First-principles data

According to DFT-HSE06, the zirconium titanium platinum silicide ZrTi2Pt3Si3 (No. 156) (-1% biaxial strain in the (0001) plane) has a relative change in the (0001) interplanar spacing of 0.782 %. According to DFT-r2SCAN, VMn3Se6 (R-3) (-1.6% biaxial strain in the (0001) plane) has a relative change in the (0001) interplanar spacing of 1.525 %. At the DFT-r2SCAN level, In3Al2N2P3 (R3m) (-2% biaxial strain in the (0001) plane) shows a relative change in the (0001) interplanar spacing of 1.107 %. At the r2SCAN+D3(BJ) level, TaSe2 (P-6m2) (+3% biaxial strain in the (0001) plane) shows a relative change in the (0001) interplanar spacing of -1.178 %. According to DFT-HSE06, F4HLi5 (No. 166) (+3% biaxial strain in the (0001) plane) has a relative change in the (0001) interplanar spacing of -0.932 %. At the r2SCAN+D3(BJ) level, Hf3S5Te (No. 156) (+1.2% biaxial strain in the (0001) plane) shows a relative change in the (0001) interplanar spacing of -0.556 %. According to DFT-r2SCAN, Sn3Si2 (R-3m) (-1% biaxial strain in the (0001) plane) has a relative change in the (0001) interplanar spacing of 0.467 %. At the r2SCAN+rVV10 level, GeAs4STe6 (P-3m1) (+1.5% biaxial strain in the (0001) plane) shows a relative change in the (0001) interplanar spacing of -1.711 %. At the DFT-r2SCAN level, CdSnS (P3m1) (+2.4% biaxial strain in the (0001) plane) shows a relative change in the (0001) interplanar spacing of -2.282 %. According to DFT-r2SCAN, the ruthenium titanium oxide RuTi2O6 (No. 149) (-1.5% biaxial strain in the (0001) plane) has a relative change in the (0001) interplanar spacing of 1.747 %. At the HSE06+D3 level, Ge2H2S3 (No. 148) (+1.5% biaxial strain in the (0001) plane) shows a relative change in the (0001) interplanar spacing of -1.340 %. At the DFT-HSE06 level, 36H-SiC (P3m1) (-1.5% biaxial strain in the (0001) plane) shows a relative change in the (0001) interplanar spacing of 0.311 %. According to DFT-HSE06, the thallium nickel aluminum fluoride TlNiAlF6 (No. 149) (+3.6% biaxial strain in the (0001) plane) has a relative change in the (0001) interplanar spacing of -3.360 %. At the DFT-r2SCAN level, Al2As5In4N (No. 156) (-1% biaxial strain in the (0001) plane) shows a relative change in the (0001) interplanar spacing of 0.538 %. According to DFT-PBEsol, the Co-Cu compound Co5Cu3 (No. 166) (+0.75% biaxial strain in the (0001) plane) has a relative change in the (0001) interplanar spacing of -0.426 %. At the DFT-HSE06 level, Cl6CsI (No. 148) (-3% biaxial strain in the (0001) plane) shows a relative change in the (0001) interplanar spacing of 1.353 %.